{"compound": "SiC", "space_group": "P63mc", "system": "Hf on Si's site at the double Shockley stacking fault (6,2) on (0001), 4H polytype, Zhdanov numbers counted towards the Si face, charge 0", "method": "r2SCAN (VASP)", "remark": "not checked against measurements", "ΔE_seg = E(site nearest fault plane) − E(bulk cubic site) [eV]": 0.201, "E_seg at the lowest-energy site near the fault (referenced to the cubic site in the bulk, negative means bound) [eV]": 0.194}